According to DFT-PBEsol, a single Cu adatom on Cu(111) with Pb in a quarter of its top layer (remark: not checked against measurements; the added element's arrangement is assumed) has a surface migration energy by the hopping mechanism, easiest direction of 0.516 eV and an energy barrier for the exchange mechanism with a surface atom of 0.991 eV.